Calculated properties

Crystal	Symmetry	Theory	Result
NiCuAs	P4/nmm	DFT-r2SCAN	shear modulus 32.4 GPa; Young's modulus 90.1 GPa; Poisson ratio 0.39; density 8.23 g/cm³; hydrostatic bulk modulus 134 GPa; universal anisotropy index 0.91
Na2PrSmSe4	P2/m	r²SCAN+rVV10 shifted to the HSE06 gap	refractive index at 589 nm (perpendicular to the ab plane) 2.46; refractive index at 589 nm (along b) 2.65; refractive index at 589 nm (along a) 2.65